DFT results

transition-state theory on r2SCAN+rVV10 (no better than guessing on published processes) run on clean TiN(100) versus amorphous SiO2 with a surface OH density of 4.1 per nm², initial uptake of tricarbonyl(trimethylenemethane)ruthenium after the inhibitor trichloro(propyl)silane (100 Pa; a layer with a one-molecule gap in each cell wherever it stays), precursor at 10 Pa (remark: this method missed its lab check on sticking probabilities; first steps on ideal surfaces, not a film's selectivity; one patch of a glass that a learned potential made; the limits are for a further step that takes 1 s or no time; the reference surface relaxed to a lower form; the slab has a lower form; this approach missed its lab check on selectivity; uptake on TiN(100) is rough) finished: lower limit of log10 of the uptake rate on TiN(100) over that on SiO2 (250 °C) = -2.4, lower limit of log10 of the uptake rate on TiN(100) over that on SiO2 (350 °C) = -3.9, upper limit of log10 of the uptake rate on TiN(100) over that on SiO2 (250 °C) = 5.2, upper limit of log10 of the uptake rate on TiN(100) over that on SiO2 (350 °C) = 6.3